GaSr₄Si₃ (space group #25) was studied in SG4, where its DOS within ~0.4 eV of E_F equals 0.444 states/eV per atom. Within HSE06 hybrid DFT, Al₂In₃P₄As(010) (space group #44) (6.1 Å slab) is found to have an E_vac − E_CBM of 4.71 eV. Within optB88-vdW, K₂CsOCl (space group #127) is found to have a volume of 29.2 Å³ per atom. Ni₂SrSi₂(101) (space group #139) (7.5 Å slab) was studied in MACE-MPA-0 (machine-learned potential), where its γ_surf equals 1.02 J/m^2. Within HISS, a sheet of TaMo2S3Se3 (space group Cm) (2 layers) (remark: doubtful) is found to have a work function Φ of 5.97 eV. A neutral Ni interstitial in K3NiO2 (space group P41212) (24-atom cell, from the pure elements) was studied in r2SCAN meta-GGA, where its E_form equals 1.77 eV. Ru at the Si position (Ru(Si)) in chalcopyrite zinc silicon arsenide (space group #122) (1 out of 8) was studied in HSE12, where its theoretical maximum gap around the Fermi energy equals 1.400 eV and its theoretical energy of the lowest unoccupied state relative to the highest occupied state equals 1.400 eV. In the lab, undoped ZnSiAs2 (chalcopyrite, I-42d) shows a band gap of 1.7 eV (300 K, direct). Ti3Ni4 (space group R-3) was studied in HSE06 hybrid DFT, where its DOS within ~0.4 eV of E_F equals 0.496 states/eV per atom. In at the Sn position (In(Sn)) in Sn₂Zn₃Au₂ (space group #194) (1 out of 12) was studied in HISS, where its DOS within ~0.4 eV of E_F equals 0.263 states/eV per atom. Sb at the Ge position (Sb(Ge)) in Ta₂HfGe₂ (space group #127) (1 out of 12) was studied in HSE06 hybrid DFT, where its DOS within ~0.4 eV of E_F equals 0.325 states/eV per atom. Within DFT (PBEsol), Co₂Sc₃Si₄ (space group #12) is found to have an elastic Debye temperature θ_D of 574.3 K. Within SCAN+rVV10, Zr at the Ti position (Zr(Ti)) (site 3 of 3) in Al₂CrTi₃C₂ (space group #156) (1 out of 12) (remark: doubtful: it includes the strain energy of another functional's geometry) is found to have an energy of substitution of 0.57 eV. TiNi3Si4 (space group Pmc21) was studied in DFT-LDA, where its DOS within ~0.4 eV of E_F equals 0.451 states/eV per atom. Within optPBE-vdW, the (010) surface of RhPtGe2 (space group Pmn21) (16.6 Å film) is found to have a work function Φ of 4.88 eV. Within DFT (PBEsol), PdPt₄V₅ (space group #123) is found to have a DOS within ~0.4 eV of E_F of 0.858 states/eV per atom. Within r2SCAN meta-GGA, P at the N position (P(N)) in Sn₂CN₂O (space group #56) (1 out of 16) is found to have a lattice parameter along the a axis of 5.501 Å, a b of 13.64 Å, a c lattice constant of 5.674 Å, a mean distance between the dopant and the closest atom of 1.664 Å and an atomic volume change ΔΩ/Ω_0 of 3.700 %.